W(110) (clean surface), surface W atom (bonded to 14 W; 2.2 Å below the surface's top heavy atom; one of 16 alike); r²SCAN ΔSCF on r²SCAN+rVV10 geometries (remark: its lab check passed, but had no case like this); binding energy Eb of the tungsten 4f7/2 level with respect to the Fermi energy after calibration to one experimental line: 31.40 eV; W 4f7/2 CLS relative to the substrate component: 0.00 eV; initial-state W 4f7/2 chemical shift referenced to the substrate signal: -0.04 eV; W 4f7/2 final-state shift vs. the substrate line: 0.04 eV